{"formula": "Ca₄O₃(OH)₂", "sg": "#164", "xc": "evGW0 from r2SCAN", "evGW0 direct band gap [eV]": 7.26}
{"formula": "α-LiAlO2", "sg": "R-3m", "xc": "evGW0 from PBE", "evGW0 direct band gap [eV]": 10.18}
{"formula": "Sc2O2S", "sg": "P63/mmc", "xc": "evGW0 from r2SCAN", "evGW0 direct band gap [eV]": 4.58}
{"formula": "SrCa3O4", "sg": "Cmmm", "xc": "evGW0 from r2SCAN", "evGW0 direct band gap [eV]": 6.50}